Calculated properties

[r²SCAN+U+rVV10] CsMnInCl6 (cesium manganese indium chloride) (P312, #149): electron band mass = 1.10 m0
[r2SCAN] BaGaIrO6 (barium gallium iridium oxide) (P312, #149): principal component of the electric field gradient at the barium site = -7.31 ×10²¹ V/m², EFG asymmetry (Ba) = 0.62, Ba quadrupolar coupling magnitude = 41.7 MHz, highest Ba NQR frequency = 22.2 MHz, principal component of the electric field gradient at the gallium site = -6.18 ×10²¹ V/m², EFG asymmetry (Ga) = 0.25
[r2SCAN] intermetallic In2Ga7 (P-31m, #162): width of the hyperbolic region = 0.00 eV, average imaginary part of the interband relative permittivity (800–2500 nm) = 32
[r2SCAN] intermetallic FeNiPdPt (I-4m2, #119): net magnetic moment μ = 1.22 μB per atom
[r2SCAN] intermetallic LaAuGa3 (I-4m2, #119): atomic volume = 20.3 Å^3/atom
[r2SCAN] Cs3IrF7 (cesium iridium fluoride) (P4/mbm, #127): E_VBM − E_VBM(opposite spin) = 0.30 eV, CBM offset between the two spin channels = 2.83 eV
[r²SCAN+rVV10] Ta5Se2 (I4/mmm): principal component of the electric field gradient at the selenium site = 6.22 ×10²¹ V/m², EFG asymmetry (Se) = 0.00
[r²SCAN+rVV10] Rb8Pt3O8 (C2/m): enthalpy of formation = -1.14 eV per atom
[r²SCAN+rVV10] K3As11 (potassium arsenide) (Pbcn, #60): average QTAIM charge of K = 0.80 e, average QTAIM charge of As = -0.22 e
[r2SCAN] YCo3Si2 (yttrium cobalt silicide) (P6/mmm, #191): average QTAIM charge of Y = 1.73 e, average QTAIM charge of Co = -0.65 e, average QTAIM charge of Si = 0.10 e
[r²SCAN+U] Rb3Np(PO4)2 (P-3m1, #164): mean Rb Bader volume = 25.8 Å³, mean Np Bader volume = 19.1 Å³, mean P Bader volume = 2.8 Å³, mean O Bader volume = 17.3 Å³
[r2SCAN] CaMnCoC2 (I-4m2): N_3d(E_F) of Ca in states/(eV·Ca atom) = 0.26, N_3d(E_F) of Mn in states/(eV·Mn atom) = 0.93, N_3d(E_F) of Co in states/(eV·Co atom) = 0.76, N_2p(E_F) of C in states/(eV·C atom) = 0.23
[r²SCAN shifted to the HSE06 gap] Ca5As2OS (Cmc21, #36): theoretical absorption onset relative to the band gap = 0.01 eV, direct absorption onset at α = 10 μm⁻¹ = 2.93 eV, α_direct at λ = 589 nm = 2.9 per μm, ideal solar conversion efficiency of a 0.5 micron thick PV cell without phonon-assisted absorption = 23.2 %
[r²SCAN+U] Ca2Cr2O7 (calcium chromium oxide) (P-1, #2): atomic volume = 12.9 Å^3/atom
[r2SCAN] Ca12Zn6Ga (Im-3): theoretical energy gap = 0.00 eV
[r2SCAN] Ag2Au6In (C2/m): per-atom electron population of the occupied In(5p) states = 2.5, centroid of the occupied In 5p PDOS (E_F = 0) = -4.06 eV
[r2SCAN] intermetallic LaCoSn2 (Pnma, #62): per-atom electron population of the occupied Sn(5s) states = 1.4, centroid of the occupied Sn 5s PDOS (E_F = 0) = -7.56 eV, per-atom electron population of the occupied Sn(5p) states = 2.8, centroid of the occupied Sn 5p PDOS (E_F = 0) = -2.65 eV
[r2SCAN] intermetallic HfCo4Sn (F-43m, #216): density of states at the Fermi level = 1.05 per eV per atom
[r²SCAN+U] Ca2LaMoO6 (calcium lanthanum molybdenum oxide) (P-1, #2): hydrostatic pressure coefficient of the energy gap = -7.1 meV/GPa, theoretical band-gap deformation potential dE_g/d ln V = 0.85 eV, theoretical change in the smallest direct energy gap per unit volumetric strain = 1.22 eV, relative change in magnetic moment per unit volumetric strain, (dM/M)/(dV/V) = 0.32, B = 119 GPa
[r2SCAN] SrGeN2 (Pbca, #61): average QTAIM charge of Sr = 1.50 e, average QTAIM charge of Ge = 1.99 e, average QTAIM charge of N = -1.75 e
[r²SCAN+U] SrEu(CN2)Br2 (Cm, #8): mean atomic spin moment of europium including its induced spin density = 6.99 μ_B
[r²SCAN+rVV10] Ba2NiP (barium nickel phosphide) (R3m, #160): principal component of the electric field gradient at the nickel site = 7.98 ×10²¹ V/m², EFG asymmetry (Ni) = 0.00, Ni quadrupolar coupling magnitude = 31.3 MHz, highest Ni NQR frequency = 15.6 MHz, principal component of the electric field gradient at the phosphorus site = -2.45 ×10²¹ V/m², EFG asymmetry (P) = 0.00
[r²SCAN+U+rVV10] KMnBr4 (potassium manganese bromide) (P-1, #2): net magnetic moment μ = 0.00 μB per atom
[r2SCAN] Ba2Zn3Si (barium zinc silicide) (Fmmm, #69): spectral position of the reflectivity minimum = 480 nm, reflectance at the local minimum of the reflection spectrum = 36 %